Calculated properties

the reaction SiN(C(CH3)(NCH(CH3)2))(CH(CH3)2)* → iPr-amd* + Si* on Ni-terminated δ-Ni2Si(100) (axes b < a < c) (iPr-amd: N,N'-diisopropylacetamidinate) was studied in optB88-vdW//rev-vdW-DF2 (remark: the same calculation in rev-vdW-DF2 missed its lab check; the surface itself rearranges), where its activation barrier relative to the adsorbed reactant equals 0.97 eV.
Ir(CH2CHCH2)2(CH2CHCH)(ads) → Ir(CH2CHCH2)2(ads) + CH2CHCH(ads) on Ir(211) was studied in RPBE//rev-vdW-DF2, where its activation barrier relative to the adsorbed reactant equals 0.14 eV.
the step *Rh(acac)3 → *Rh(CH3C(O)CHC(CH2)O)(acac)2 + *H on the (111) facet of rhodium (acac: acetylacetonate) was studied in r2SCAN+rVV10//rev-vdW-DF2 (remark: the same calculation in rev-vdW-DF2 missed its lab check; the slab's lower magnetic state isn't used), where its activation barrier relative to the adsorbed reactant equals 0.33 eV and its transition-state energy relative to the gas-phase reactant equals -2.94 eV.
Within optB88-vdW//rev-vdW-DF2, the reaction Mo(CO)6* → Mo(CO)5* + CO* on Si-terminated tetragonal MoSi2(112) (remark: the same calculation in rev-vdW-DF2 missed its lab check) is found to have an activation barrier relative to the adsorbed reactant of 0.71 eV and a transition-state energy relative to the gas-phase reactant of 0.07 eV.
*SiI2N(CH3)2 → *SiIN(CH3)2 + *I on NbSi2(10-12) (Si-terminated) was studied in r2SCAN+rVV10//rev-vdW-DF2 (remark: the same calculation in rev-vdW-DF2 missed its lab check), where its activation barrier relative to the adsorbed reactant equals 0.32 eV.
Within rev-vdW-DF2, HCOOH* → COOH* + H* on Mo(110) (remark: this method missed its lab check) is found to have an activation barrier relative to the adsorbed reactant of 0.42 eV and a transition-state energy relative to the gas-phase reactant of -1.27 eV.
Within optB88-vdW//rev-vdW-DF2, *CHNH2 → *CHNH + *H on Mo3Si(110) (Si-terminated) (remark: the same calculation in rev-vdW-DF2 missed its lab check) is found to have an activation barrier relative to the adsorbed reactant of 1.20 eV.
Within RPBE//rev-vdW-DF2, the reaction HCO* → CH* + O* on Al-terminated Al3Ta(110) is found to have an activation barrier relative to the adsorbed reactant of 0.10 eV.